Simulation summary

| crystal | symmetry | case | theory | γ_surf [J m⁻²] |
|---|---|---|---|---|
| Hf5Si3 | P63/mcm | (10-11) surface, ending in half a plane of Hf over Si | r2SCAN | 2.20 |